| formula | functional | result |
|---|---|---|
| Fm-3m Pd(110) on F-43m AlAs(110) | r2SCAN+rVV10 | shortest distance across 2.39 Å; interface dipole -0.25 eV |
| Fm-3m barium fluoride (111) with a P-6m2 zirconium monotelluride (11-20) overlayer | r2SCAN+rVV10 | shortest distance across 2.08 Å; interface dipole 1.62 eV |
| Fd-3m C(110) on Fm-3m Rb2SnCl6(110) | r2SCAN+rVV10 | shortest distance across 2.93 Å |
| P21/c arsenic triselenide (010) with a P63/mmc dihafnium sulfide (0001) overlayer | r2SCAN+rVV10 | shortest distance across 2.57 Å; interface dipole -0.64 eV |
| P-4m2 AlGaAs2(100) [zincblende (110)] with a Pmn21 tantalum iridium telluride (001) overlayer | r2SCAN+rVV10 | shortest distance across 3.26 Å; interface dipole -0.15 eV |
| Fm-3m zirconia(111) with a Pnma platinum silicide (100) overlayer | r2SCAN+rVV10 | shortest distance across 1.68 Å; interface dipole 0.90 eV |
| C2/c tantalum pentoxide (100) with a P63mc molybdenum mononitride (11-20) overlayer | r2SCAN+rVV10 | shortest distance across 2.04 Å; interface dipole -1.23 eV |
| P4/nmm Ba2OTe(001) with a Fm-3m platinum(100) overlayer | r2SCAN+rVV10 | shortest distance across 2.65 Å; interface dipole 3.64 eV |
| P6/mmm CoSn(0001) on P4/nmm CuMnAs(001) | r2SCAN+rVV10 | shortest distance across 2.38 Å; contact potential 0.04 eV |
| Cmcm FeAl6(001) on Pmc21 InGaN2(010) [wurtzite (10-10)] | r2SCAN+rVV10 | shortest distance across 1.79 Å; interface dipole -0.07 eV |
| C2/m indium germanate (110) with an I-4 trinickel phosphide (110) overlayer | r2SCAN+rVV10 | shortest distance across 1.96 Å; interface dipole -0.69 eV |
| P41212 silica(101) with a Pm-3m ScPd3(111) overlayer | r2SCAN+rVV10 | shortest distance across 1.99 Å; interface dipole -2.58 eV |
| R-3c scandium borate (10-14) with a C2/c Cu6Sn5(100) overlayer | r2SCAN+rVV10 | shortest distance across 1.99 Å; interface dipole 0.46 eV |
| I-42d zinc tin phosphide (100) with a F-43m cadmium sulfide (100) overlayer, coincidence cell 3 | r2SCAN+rVV10 | shortest distance across 2.35 Å |
| Pnna tin tungstate (010) with a P63mc molybdenum mononitride (11-20) overlayer | r2SCAN+rVV10 | shortest distance across 2.05 Å; interface dipole 0.60 eV |
| Fm-3m Al(100) on P4/nmm NdSF(001) | r2SCAN+rVV10 | shortest distance across 2.41 Å; interface dipole -0.39 eV |
| P6/mmm NbB2(10-11) on R-3c Ga2O3(0001) | r2SCAN+rVV10 | shortest distance across 2.08 Å; interface dipole -0.46 eV |
| P-3m1 lanthanum oxide (0001) with a P63/mmc titanium silicon carbide (0001) overlayer | r2SCAN+rVV10 | shortest distance across 2.08 Å; interface dipole 3.03 eV |
| P63/mmc SrIn2P2(0001) with a P6/mmm titanium diboride (0001) overlayer | r2SCAN+rVV10 | shortest distance across 2.62 Å; interface dipole 0.81 eV |
| Pm-3m LuPd(110) on Pnma InSbS3(001) | r2SCAN+rVV10 | shortest distance across 2.48 Å; interface dipole -1.00 eV |
| Ia-3 lanthanum oxide (110) with an I4/mcm copper dialuminide (101) overlayer | r2SCAN+rVV10 | shortest distance across 1.80 Å; interface dipole 3.63 eV |
| C2/c Ba2ZnO3(001) with a P63/mmc terbium(10-10) overlayer | r2SCAN+rVV10 | shortest distance across 2.15 Å; interface dipole 2.06 eV |
| Pm-3m KHgF3(100) with a Pnma dicobalt silicide (100) overlayer | r2SCAN+rVV10 | shortest distance across 1.81 Å; interface dipole -0.72 eV |
| Fdd2 gold(III) oxide (110) with a P-4m2 AlInAs2(112) [zincblende (110)] overlayer | r2SCAN+rVV10 | shortest distance across 1.73 Å; interface dipole -1.04 eV |
| R-3c praseodymium aluminate (10-14) with a Fm-3m PtSn2(110) overlayer | r2SCAN+rVV10 | shortest distance across 2.24 Å; interface dipole 0.68 eV |
| Pnma antimony trisulfide (100) with a Fm-3m niobium nitride (100) overlayer | r2SCAN+rVV10 | shortest distance across 2.50 Å; interface dipole -1.17 eV |
| Pmmn TaNi3(001) on P63/mmc WS2(0001) | r2SCAN+rVV10 | shortest distance across 2.17 Å; interface dipole 0.24 eV |
| P63/mmc C(0001) on Cmc21 Y3GaO6(110) | r2SCAN+rVV10 | shortest distance across 2.85 Å; interface dipole -0.37 eV |
| C2/c yttrium orthosilicate (20-1) with a P42/mnm tantalum dioxide (110) overlayer | r2SCAN+rVV10 | shortest distance across 1.98 Å; interface dipole 1.48 eV |
| Cm AlGa3N4(010) [wurtzite (11-20)] with a P4/mmm CoPt(001) overlayer | r2SCAN+rVV10 | shortest distance across 2.07 Å; interface dipole 0.23 eV |
| Cmcm aluminum titanate (011) with a P4/mmm iron platinum (100) overlayer | r2SCAN+rVV10 | shortest distance across 1.97 Å; interface dipole 0.14 eV |
| Pm-3m scandium fluoride (110) with a Pm-3m iron rhodium (110) overlayer | r2SCAN+rVV10 | shortest distance across 1.97 Å; interface dipole -1.68 eV |